Computed values

Compound & Symmetry & System & Theory & Remark & Result \\
\hline
C & Fd-3m & substitutional silicon dopant neighboring a monovacancy, total magnetic moment 1 μB for q = -1 and 0 μB for q = -2 & r2SCAN & such energies were too low in their lab check & vertical emission energy if radiative (electron capture at charge -1) 2.40 eV; vertical photoionization energy (electron release from charge -2) 2.49 eV; vertical emission energy if radiative (hole capture at charge -2) 1.87 eV; vertical photoionization energy (hole release from charge -1) 1.96 eV \\
an extra Ir atom in amorphous Al2SiO5 & - & charge +3, Fermi level at mid-gap, mean over cells' lowest sites & PBEsol on r2SCAN geometries & not checked against measurements; a learned potential made the glass & solution energy (against bulk Ir) 6.74 eV; solution energy (against a free Ir atom) -1.64 eV \\
the intermediate in the aqueous cleavage of the Si-H bond of Si(SiH3)(OH)2-H (a cluster model of silicon) by HF2⁻ with NH4⁺ & - & 3 further explicit waters, etchant at 1 mol/L, its parts already together, associative path; at this point: adduct & ωB97M-V/SMD//B3LYP-D4 & - & Si-H Wiberg bond order (bond to the leaving group) 0.85; intrinsic atomic orbital charge on the central Si 1.25 e; intrinsic atomic orbital charge on the leaving H -0.23 e; Si-F Wiberg bond order (new bond) 0.37 \\
Ge on Si's site near the interface of SiO2 on Si0.5Ge0.5(001) strained to Si & - & z = 5.8 Å into a-SiO2 (z = 0 at interface 1), bonding neighbors: 4 O & HSE06 & one site in one model & net spin moment (charge state 0) 0.00 μB; length of the Ge atom's shortest bond, to O (charge state 0) 1.726 Å; intrinsic atomic orbital (IAO) charge of the Ge atom (charge state 0) 1.72 e \\
Ag diffusion along the coincidence interface of Cu(111) with two sheets of graphene & - & coincidence lattice of 12:13 surface meshes, azimuthal rotation 16.1°, graphene strained by -1.5% and -1.5% & RPBE+D4 & the same calculation in r2SCAN missed its lab check; an idealized interface; its electronic state is unsure; its dispersion energy is unsure & migration barrier of the Ag interstitial or interstitialcy (along [-101]) 0.74 eV; migration barrier of the Ag interstitial or interstitialcy (along [1-21]) 0.74 eV \\
a single F adatom on Ag(100) & - & - & transition-state theory on RPBE with r2SCAN+rVV10's prefactor & the same calculation in r2SCAN+rVV10 missed its lab check on barriers; only a scale, as the barrier is under 3 kT & rate per path of hopping in the easiest direction (25 °C) 1.1e+11 s⁻¹; rate per path of hopping in the easiest direction (100 °C) 1.9e+11 s⁻¹; rate per path of hopping in the easiest direction (250 °C) 3.6e+11 s⁻¹; rate per path of hopping in the easiest direction (400 °C) 5.1e+11 s⁻¹ \\
SiH2(SiH3)-H + CH3COOOH reaction (Si-H oxidation in water, cluster model of Si) & - & 3 additional explicit water molecules, 1 M etchant, single-step oxidation & PBE0-D3(BJ)/SMD//B3LYP-D4 & this method missed its lab check & Gibbs energy of the reactant complex relative to the separated reactants (25 °C) 23.6 kJ/mol; Gibbs energy of the transition state relative to the separated reactants (Si-O forms, H-O forms, Si-H breaks, O-O breaks and H transfer, 25 °C) 123.3 kJ/mol; Gibbs energy of the product complex relative to the separated reactants (25 °C) -389.6 kJ/mol \\
gaseous SeCl(NMe2) & - & name: chloro(dimethylamido)selenium & binary-encounter-Bethe (BEB) theory on G0W0 levels//ωB97X-D3(BJ) & not checked against measurements & total electron-impact ionization cross section at 10 eV 0.291 Å²; total electron-impact ionization cross section at 12 eV 1.07 Å²; total electron-impact ionization cross section at 15 eV 2.99 Å²; total electron-impact ionization cross section at 20 eV 6.66 Å²; total electron-impact ionization cross section at 30 eV 11.7 Å²; total electron-impact ionization cross section at 50 eV 15.6 Å² \\
PFO(ads) → PF(ads) + O(ads) on the Rh(100) surface & - & - & rev-vdW-DF2 & this method missed its lab check & activation barrier from the adsorbed reactant 1.14 eV \\
bixbyite In2O3 & Ia-3 & gold-on-indium substitution, charge +1, spin 1/2, on the In site with 6 O at a mean 2.18 Å, about Ci symmetry, nucleus: In with 6 O at 2.12 to 2.27 Å, 3.35 Å from the atom with the most spin, mean of 2 alike & DD-PBE0 on HSE06 geometries & this charge is never the stable one; the isotropic part lacks core polarization & isotropic ¹¹⁵In hyperfine coupling a -10.6 MHz; axial ¹¹⁵In hyperfine coupling b (A∥ = a + 2b) 0.10 MHz \\
(111) face of bare aluminum & - & ordered monolayer of the carboxylic acid C11H5F17O2 (R-COOH → RCOO* + ½ H2, R = 1H,1H,2H,2H-perfluorodecyl), 3.63 molecules/nm², 1 per cell & rev-vdW-DF2 & - & number of gauche bonds in the tails 0 per cell; mean number of bonds to the surface 2 per molecule; mean bond length from the molecule's O to the surface's Al 1.93 Å \\
GaP & - & oxygen-on-phosphorus substitution neighboring a silicon-on-gallium substitution, q = -1, S = 1/2, approximately C1 symmetry & PBEsol on HSE06 geometries & this charge is never the stable one & net spin on all the Ga atoms 0.57 electrons; net spin on all the O atoms 0.03 electrons; net spin on all the P atoms 0.40 electrons; net spin on all the Si atoms 0.01 electrons \\